Within r2SCAN meta-GGA, N diffusion in bulk hcp Ru (remark: this method missed its lab check) is found to have a migration barrier of the interstitial N of 1.01 eV.